Calculated properties

HSE06 predicts that K2MnP2O7 (space group P21/c) has a calculated band gap of 5.8 eV.